DFT results

crystal; space group; case; method; result
Hf2ZrCo3(110); P4/mmm, #123; 4.4 Å thick film; PET-OMat-S (machine-learned potential); surface energy 1.44 J/m²
Ba2Au6Ge3; P31m, #157; neutral germanium-site vacancy, 33-atom supercell; r²SCAN; density of states within about 0.4 eV of the Fermi level 0.346 states/eV per atom
TiVO4(001); P2_1/m, #11; 17.9 Å thick film; LDA+U; calculated band gap 1.05 eV
Eu2Ca4Sn5Pb3; C2; -; HSE06; net moment 1.01 μB per atom